Simulation summary

diamond cubic Si, Y substitutional (YSi), charge 0, spin 1/2, about C1 symmetry, nucleus: Si with 3 Si at 2.32 to 2.35 Å and 1 Y at 2.80 Å, part of the defect and with the most spin; DFT-HSE06 (remark: sensitive to the k-mesh); site spin magnetisation (Voronoi-cell integration) 0.362 electrons; Ns↑ − Ns↓ in the atom's PAW sphere 0.035 electrons; atomic p spin population ρp (PAW sphere) 0.129 electrons; atomic d spin population ρd (PAW sphere) -0.001 electrons